Calculated properties

Task: estimate the LAK on r2SCAN geometries result for O-doped InAlP2 (P4̅m2), 1.56% O_P, 3.4×10²⁰ cm⁻³ (non-SOC calculation, ordered alloy host at its undoped r2SCAN lattice constants, periodic neutral impurity array) (remark: not checked against measurements).
Answer: calculated E − E_VBM of the second-lowest majority-spin impurity band in the gap, band average 2.15 eV, calculated second-lowest majority-spin gap impurity band minimum relative to the VBM 2.07 eV, calculated top of the second-lowest majority-spin impurity band in the band gap, measured from the valence-band maximum 2.30 eV, filling of the second-lowest spin-majority impurity band within the gap 0.0 %, share on O of the second-lowest majority-spin impurity band in the gap 4 % and contribution of the neighbors of O to the second-lowest majority-spin impurity band in the gap 52 %